First-principles data

Task: estimate the r2SCAN on r2SCAN+rVV10 geometries result for a freestanding ZrO2 membrane with (100) faces and 2 cation layers, derived from the cubic Fm-3m polymorph (bare, held to its symmetry) (remark: not checked against measurements).
Answer: bulk energy of the parent phase with respect to monoclinic P21/c bulk 167.6 meV per cation

Task: estimate the one-shot HSE06 on r2SCAN+rVV10 orbitals and geometries result for a free-standing (110) film of 4 cation layers cut from tetragonal (P42/nmc) HfO2 (indexed on a 3.6 × 3.6 × 5.2 Å cell, with 2 × (O replaced by 2 F) on each face per 26 Å² cell) (remark: not checked against measurements).
Answer: bulk energy of the parent phase with respect to monoclinic P21/c bulk 155.5 meV per cation

Task: estimate the LDA on r2SCAN+rVV10 geometries result for a free-standing (112) slab of tetragonal (P42/nmc) Hf0.5Zr0.5O2 with 8 cation layers (indexed on a 3.6 × 3.6 × 5.2 Å cell, Hf and Zr in alternate planes, with 1 HF taken up on each face per 37 Å² cell) (remark: not checked against measurements).
Answer: bulk energy of the parent phase with respect to monoclinic P21/c bulk 84.7 meV per cation